Computed values

chlorine interstitial near the heterointerface of an amorphous Al2O3 film on amorphous InGaZnO4, 0.9 Å into the amorphous InGaZnO4 from interface 1, bonded to 1 Ga + 1 Zn at charge +1, bonded to 1 Ga + 1 Zn at charge -1 / DFT-HSE06 (remark: one site in one model; a metastable level; the glass itself may hold the carrier; includes a wider rearrangement of the stack; the defect moves or rebonds away from this site; not converged with the cell's size; this method missed its lab check; includes rebonding) / vertical level above valence band of amorphous InGaZnO4 (charge 0 to -1) 2.61 eV / relaxation energy after the vertical transition (charge 0 to -1) 2.04 eV / mass-weighted displacement ΔQ between the charge states (0/-1) 12.8 amu^½ Å